Computed values

Cl adsorbed on clean Mo(110), coverage 10.7 nm⁻², 0.84 nm² cell by r2SCAN+rVV10 (remark: from a provisional projection) -> mean ICOHP of the intact back bonds to Mo before the modification (surface Mo bonded to 2 Cl of the added atoms) -2.27 eV, mean ICOHP of the intact back bonds to Mo after the modification (surface Mo bonded to 2 Cl of the added atoms) -2.05 eV
h-BN-like AlN with 33.3% Ga substitution on the cation sublattice, layers constrained to be planar, stress-free, one quasi-random Al32Ga16N48 cell by DFT (LDA) (remark: not checked against measurements) -> energy relative to the wurtzite phase 322.1 meV per formula unit
MgO (Fm-3m), Rh on Mg's site by DFT-r2SCAN -> distance from the Rh atom to its nearest neighbour, O (charge +3) 1.98 Å, displacement of the Rh atom from the lattice site (charge +3) 0.01 Å, distance from the Rh atom to its nearest neighbour, O (charge +2) 2.01 Å, displacement of the Rh atom from the lattice site (charge +2) 0.01 Å, distance from the Rh atom to its nearest neighbour, O (charge +1) 2.09 Å, displacement of the Rh atom from the lattice site (charge +1) 0.01 Å
the gas-phase dissociative ionization e⁻ + SnF(NH2)3 → SnF(NH2)2 + NH2⁺ + 2 e⁻ by PBE0-D3(BJ)//ωB97X-D3(BJ) (remark: not checked against measurements) -> thermochemical threshold energy at 0 K 14.04 eV
hexagonal In<sub>3</sub>Rh<sub>2</sub>Ti<sub>3</sub> (P-62m), r2SCAN structure by r2SCAN + spin-orbit coupling + Boltzmann transport with a constant mean free path (remark: the same calculation in r2SCAN missed its lab check; a component's sign depends on the scattering that is assumed; so anisotropic that a polycrystal's value can lie far from the mean) -> ordinary weak-field Hall coefficient at 295 K (negative if electron-like) (field along a) -1.96 ×10⁻¹⁰ m³/C, ordinary weak-field Hall coefficient at 295 K (negative if electron-like) (field along c) -25.2 ×10⁻¹⁰ m³/C, ordinary weak-field Hall coefficient at 295 K (negative if electron-like) (averaged over directions) -9.71 ×10⁻¹⁰ m³/C
cubic nickel monoaluminide (Pm-3m), in shear on (110) along [1-11], other stresses relaxed by DFT-r2SCAN (remark: this method missed its lab check) -> ideal shear strength (first peak of the true stress) 9.47 GPa, ratio of the ideal strength to the shear modulus 0.173
near-interfacial oxygen vacancy in the Si<sub>4</sub>O<sub>5</sub>N<sub>2</sub>/Si(001) system, 1.9 Å into the amorphous Si4O5N2 from interface 1, total charge 0, reaction: among the atoms of Si-Si + H2O, a step that breaks Si-Si and O-H and forms Si-H and Si-H by DFT-r2SCAN (remark: one path at one site in one model; a more direct path may be much lower; only H's modes are counted; not checked against measurements) -> zero-point correction to the forward barrier (with hydrogen) -0.168 eV, zero-point correction to the forward barrier (with deuterium) -0.119 eV, zero-point correction to the reverse barrier (with hydrogen) -0.080 eV, zero-point correction to the reverse barrier (with deuterium) -0.056 eV, zero-point correction to the reaction energy (with hydrogen) -0.089 eV, zero-point correction to the reaction energy (with deuterium) -0.063 eV
Si(100)-(2×1), with one H on each dimer atom, reaction Si-H* + Hf(MeCp)2Me(OMe) → Si-Hf(MeCp)2(OMe)* + CH4 (ligand exchange on a hydrogen-ended surface), 1.18 nm² cell by rev-vdW-DF2//r2SCAN+rVV10 (remark: not checked against measurements) -> activation barrier (from the adsorbed state) 1.27 eV, transition-state energy (relative to the separated reactants) 0.65 eV, reverse barrier (from the adsorbed products) 1.22 eV
cubic iridium (Fm-3m), chromium replacing iridium at the intrinsic stacking fault on the (111) plane by DFT-r2SCAN (remark: not checked against measurements) -> segregation energy (on the site nearest the fault plane, negative if bound) -0.153 eV
the gas-phase dissociative ionization e⁻ + Nb(O)H2 → NbH2 + O⁺ + 2 e⁻ by B2GP-PLYP-D3(BJ)//ωB97X-D3(BJ) (remark: not checked against measurements) -> thermochemical threshold energy at 0 K 21.64 eV
Co native oxide surface model: wurtzite CoO(0001), 5.7 OH/nm², all bridging, reaction MoF6 → MoF5* + F*, 1.40 nm² cell by rev-vdW-DF2//r2SCAN+rVV10 (remark: not checked against measurements; a structure isn't fully relaxed; other bonds change too; this method nearly closes the oxide's gap) -> reaction energy (from the separated reactants to the adsorbed products, with the surface annealed) -2.57 eV
gaseous Rh(acac)(C4H6)⁻, anion of: (acetylacetonato)(butadiene)rhodium by ωB97M-V//ωB97X-D3(BJ) -> ground-state spin multiplicity 2
interstitial H at an asymmetric Σ75 (3 -4 0)/(2 -11 10) GB in fcc Cu, 52.2°, site ranked 1 of 151 from the most stable by a learned potential, 1.04 solute atoms per nm² by RPBE (remark: not checked against measurements; may depend on the cell's size) -> segregation energy from its most stable site in bulk Cu (negative if bound) -0.24 eV
additional Sb atom in porous low-k organosilicate (SiCOH) containing two CH3 groups for every three Si, charge 0, mean over cells' lowest sites by DFT-r2SCAN (remark: not checked against measurements; the glass is a bond-switching model) -> solution energy (against bulk Sb) 2.05 eV, solution energy (against a free Sb atom) -0.49 eV
H_i in a-In-Ga-O (In:Ga = 1:1), charge -1, as a hydroxyl whose O is bonded to In at 2.18 Å, In at 2.24 Å, Ga at 2.24 Å, with the next O 2.14 Å from H by DFT-r2SCAN (remark: a learned potential made the glass; this method's wavenumbers just missed their lab check) -> harmonic O-H stretch wavenumber 3587 cm-1, O-H bond length 0.976 Å, Bader charge of H 0.60 e
amorphous InGaZnO4 (cooled at 3 K/ps), O atom (bonded to 1 In and 2 Ga at 1.83 to 2.21 Å), defect-free, quenched sample 7 by LAK on r2SCAN geometries (remark: such values missed their lab check; a learned potential made the glass) -> quadrupole coupling C_Q of ¹⁷O 4.93 MHz
TMS-functionalized α-cristobalite SiO<sub>2</sub>(101) with 2.4 O-TMS and 2.4 OH per nm², surface C atom (bonded to 2 H and Si, and to C of the adsorbate; 0.3 Å below the adsorbate-free surface's top heavy atom) beside reacted CF2 (turned into CHF2 (with H from the slab, on C)), coverage 0.61 per nm² by r2SCAN+rVV10 (remark: one of several forms of this termination; other products may be lower) -> bond length C-H 1.09 Å, bond length C-Si 1.89 Å, bond length C-C (to the adsorbate) 1.50 Å
an isolated pair of neutral Ge and Cs atoms, lowest electronic state found, classical scattering by the repulsive part of the potential, by centre-of-mass energy by scalar-relativistic r2SCAN (remark: not checked against measurements) -> momentum-transfer cross section (at 100 eV) 5.13 Å², momentum-transfer cross section (at 300 eV) 3.12 Å², momentum-transfer cross section (at 1000 eV) 1.71 Å², momentum-transfer cross section (at 3000 eV) 0.897 Å²
clean Ru(0001), reaction Ta(NMe2)5 → Ta(NMe2)4* + NMe2* (Ta(NMe2)5 = pentakis(dimethylamido)tantalum) at a full inhibitor layer of acetylacetone (enol) (bound by Hacac → C5H7O2* + ½ H2; 2.5 per nm²), less one molecule per cell,, 1.57 nm² cell, gas at 10 Pa by transition-state theory on optB88-vdW//r2SCAN+rVV10 (remark: not checked against measurements; with estimated vibrations) -> log10 of the rate constant of the reaction from the adsorbed state in s⁻¹ (250 °C) -14.9
gas-phase DEA reaction HOCO + e⁻ → CO<sub>2</sub>⁻ + H, parent molecule: hydroxyformyl radical by PBE0-D3(BJ)//ωB97X-D3(BJ) (remark: not checked against measurements) -> thermochemical threshold energy at 0 K 0.45 eV
the reaction Si3H8* + F* → SiH3SiH2SiH2* + HF* on Si-terminated tetragonal WSi2(112) by r2SCAN+rVV10//rev-vdW-DF2 (remark: the same calculation in rev-vdW-DF2 missed its lab check) -> activation barrier from the separately adsorbed reactants 2.03 eV
hydroxylated m-HfO<sub>2</sub>(-111) with 2.3 terminal and 2.3 bridging OH groups per nm², band of the Hf-Cl stretch of Cl bonded to Hf (mixed with the skeletal bend at Hf bonded to three Cl and three O; skeletal bend at Hf bonded to Cl and six O; one mode per cell) at the reacting site after the step O-H* + HfCl4 → O-HfCl3* + HCl, 1.3 nm² cell by r2SCAN+rVV10 (remark: the product may have lower forms) -> mean length of the stretching bonds 2.350 Å, Cartesian force constant between the bond's two atoms (along the bond) 12.4 eV/Å²
B4 zinc monoxide, Si on the Zn site next to N on the O site (SiZn–NO), charge +1 by DFT-r2SCAN -> Bader charge of O (one atom 2.1 Å from the defect's centre) -1.48 e, Bader charge of O (mean over 2 atoms 2.2 Å from the defect's centre) -1.48 e, Bader charge of Zn (mean over 3 atoms 2.5 Å from the defect's centre) 1.24 e, Bader charge of Zn (one atom 3.0 Å from the defect's centre) 1.28 e, Bader charge of O (one atom 3.1 Å from the defect's centre) -1.27 e, Bader charge of Zn (mean over 2 atoms 3.3 Å from the defect's centre) 1.28 e
orthorhombic hafnium disilicide (Cmcm), exchange of a host Hf atom with a neighboring Hf vacancy, 3.58 Å jump with fractional vector 0, -0.21, -0.5 by LAK + a wind-force scattering model (remark: the same calculation in r2SCAN missed its lab check; another atom leaves its site on the way; its sign is often wrong in transition metals) -> electron-wind coefficient K, the wind's effective charge times the resistivity (negative if pushed along the electron flow) (current along the jump) 23 μΩ cm